Computed values

Crystal & Theory & Pt-I distance (new bond, first product) [Å] & MBO(Pt–I) for the new bond in the first product & Hirshfeld charge of Pt in the first product [e] & Si–F internuclear separation for the new bond in the second-listed product [Å] & Si-F Mayer BO (bond formed, product 2) & Hirshfeld charge on Si in the second product [e] \\
\hline
vapor-phase conversion of PtF₆ and SiH₂I₂ into PtF₅I and SiH₂FI by exchange of ligands & ωB97X-D3(BJ) & 2.60 & 0.60 & 0.81 & 1.60 & 1.11 & 0.39 \\